First-principles data

compound & symmetry & functional & remark & formation energy referenced to the P-3m1 phases of SnS2 and PtS2 [meV per atom] \\
\hline
SnPt3S8 & P-3m1 & LDA (VWN) & doubtful: it includes the strain energy of another functional's geometry & -11.12 \\